compound	space group	functional	remark	result
GeMgO$_{4}$Zn	Imma	r2SCAN+D3(BJ)	doubtful: it includes the strain energy of another functional's geometry	formation energy -2.19 eV per atom
BeMgS$_{6}$Zn$_{4}$	P3m1	PBEsol	-	formation energy -0.94 eV per atom
CsInTe2	I-4m2	PET-OMat-S (machine-learned potential)	-	lowest optical phonon at the zone centre (negative if imaginary) 44.06 cm⁻¹; mean lattice thermal conductivity at 300 K 0.965 W/(m K); lattice thermal conductivity across the c axis at 300 K 1.204 W/(m K); lattice thermal conductivity along the c axis at 300 K 0.487 W/(m K); mean lattice thermal conductivity at 300 K with a single isotope of each element 0.971 W/(m K)
CGaY$_{3}$	Pm$\bar{3}$m	r2SCAN	-	volume 22.9 Å³ per atom